Compound	Space group	Method	Result
SnTiO$_4$	#13	DFT-PBEsol	volume 11 Å³ per atom
Nb$_2$O$_5$	#5	the Bethe-Salpeter equation (on r2SCAN's bands)	total oscillator strength of the first bright exciton 0.52 per nm³; height of the lowest singlet exciton above the lowest triplet 69.4 meV; best-polarised oscillator strength of the first bright exciton 1.5 per nm³; binding energy of the lowest singlet exciton by the Bethe-Salpeter equation 0.378 eV; height of the first bright exciton above the lowest singlet 0.000 meV; separation of the lowest singlet from the first that isn't dark 0.000 meV